Calculated properties

r²SCAN run on MnCu3 in Pm-3m finished: bulk modulus = 136 GPa
r²SCAN run on Mg7Ti in Fm-3m finished: net magnetic moment = 0.00 μB/atom
r²SCAN+rVV10 run on Bi2Sn2Se5 in P-3m1 finished: hole mass (in the ab plane) = 0.40 m_e, hole mass (along c) = 0.36 m_e
r²SCAN+rVV10 run on Mg2GeTe4 in Pnma finished: formation energy = -0.59 eV/atom
r²SCAN shifted to the HSE06 gap run on BaCaNb4O12 in P4/mmm finished: refractive index at long wavelengths = 2.26, electronic permittivity = 5.13, refractive index at 589 nm = 2.38, birefringence at long wavelengths = 0.001, birefringence at 589 nm = 0.001, Abbe number = 14
r²SCAN run on Y3Rh5B2 in P4/mbm finished: formation energy = -0.82 eV/atom
HSE run on Cu2HgSnSe2S2 in Fmm2 finished: computed least direct gap = 0.54 eV, computed band gap with spin-orbit coupling = 0.50 eV, computed least direct gap with spin-orbit coupling = 0.50 eV
r²SCAN run on BaPd2SbP in I4/mmm finished: nearest neighbours (Pd–P) = 2.47 Å, nearest neighbours (Pd–Sb) = 2.74 Å, nearest neighbours (Ba–P) = 3.37 Å